Q: What does DFT-PBE give for Mg6SeTe5 (space group P3m1)?
A: The cell length a is 4.549 Å and the cell length c is 22.18 Å.

Task: estimate the DFT-PBE result for Ge substituting for Al (site 2 of 4) in Al4HfZrC5 (space group Cm) (1 in 12).
Answer: cell length a 5.777 Å, b lattice parameter 3.336 Å, cell length c 13.86 Å, average nearest-neighbor distance at the 4-coordinate dopant site 1.996 Å and per-atom volume change ΔV/V0 -0.012 %

Measurements on TaS2 (R-3m) find a = 3.335, c = 35.85 Å (6R).
Task: estimate the PBE+D3(BJ) result for TaS2 (space group R-3m).
Answer: cell length a 3.330 Å and cell length c 35.31 Å

Task: estimate the DFT-PBEsol result for Sc3Li2NaN3Cl3 (space group Cm).
Answer: cell length a 5.757 Å, b lattice parameter 9.972 Å, cell length c 6.424 Å, mass density 3.020 g/cm³, mean distance to the closest neighbouring atom 2.281 Å and ∠(a, c) of the conventional cell 107.4 deg

Q: What does DFT (LDA) give for In2ScYN4 (space group P2/m)?
A: The cell length a is 5.552 Å, the b lattice parameter is 3.309 Å, the cell length c is 5.728 Å, the mass density is 7.047 g/cm³, the mean distance to the closest neighbouring atom is 2.287 Å and the ∠(a, c) of the conventional cell is 110.1 deg.

Q: What does DFT (r2SCAN) give for Al4Ga4P5As3 (space group Cm)?
A: The cell length a is 25.70 Å, the b lattice parameter is 3.920 Å and the cell length c is 6.786 Å.

Task: estimate the PBE+D3(BJ) result for HfZrS4 (space group C2/m).
Answer: cell length a 13.07 Å, b lattice parameter 3.616 Å and cell length c 6.263 Å

Task: estimate the DFT-PBE result for In replacing Zn in ordered Mg0.5Zn0.5O (space group P4/mmm) (1-in-8 doping, with +3% equibiaxial strain parallel to (001)).
Answer: cell length a 3.131 Å, cell length c 4.276 Å, average nearest-neighbor distance at the 6-coordinate dopant site 2.221 Å and per-atom volume change ΔV/V0 2.256 %

Q: What does DFT-PBEsol give for MnFe2Co2 (space group Imm2) (remark: doubtful)?
A: The cell length a is 2.427 Å, the b lattice parameter is 3.450 Å and the cell length c is 12.17 Å.

Task: estimate the DFT (r2SCAN) result for Ca substituting for Y in L12 YAl3 (space group Pm-3m) (12.5% Ca).
Answer: cell length a 4.247 Å, average nearest-neighbor distance at the 12-coordinate dopant site 3.001 Å and per-atom volume change ΔV/V0 0.304 %

Q: What does PBE+D3(BJ) give for W2S3Se (space group Pmc21)?
A: The cell length a is 3.184 Å, the b lattice parameter is 5.509 Å, the cell length c is 12.33 Å, the mass density is 8.338 g/cm³, the mean distance to the closest neighbouring atom is 2.427 Å and the average interlayer spacing is 6.164 Å.

Task: estimate the DFT (r2SCAN) result for Sc replacing Hf in TiHfGe2Si2 (space group F222) (doped with 12.5% scandium).
Answer: cell length a 5.018 Å, b lattice parameter 8.632 Å, cell length c 8.825 Å, average nearest-neighbor distance at the 10-coordinate dopant site 2.793 Å and per-atom volume change ΔV/V0 0.153 %

In the lab, SmOCl (P4/nmm) shows a = 3.982, c = 6.721 Å (PbFCl type).
Task: estimate the DFT-PBEsol result for SmOCl (space group P4/nmm).
Answer: cell length a 3.918 Å and cell length c 6.708 Å

Q: What does r2SCAN+D3(BJ) give for As at a substitutional site in trigonal Se (1 in every 27 substituted)?
A: The cell length a is 4.260 Å, the cell length c is 5.034 Å, the average nearest-neighbor distance at the 2-coordinate dopant site is 2.421 Å and the per-atom volume change ΔV/V0 is -3.171 %.

Task: estimate the DFT-PBE result for N substituting for S in rock-salt BaS (space group Fm-3m) (25% N).
Answer: cell length a 6.349 Å, average nearest-neighbor distance at the 6-coordinate dopant site 3.201 Å and per-atom volume change ΔV/V0 -3.667 %

Task: estimate the DFT (LDA) result for Sc3In2N5 (space group R-3m).
Answer: cell length a 3.204 Å and cell length c 38.49 Å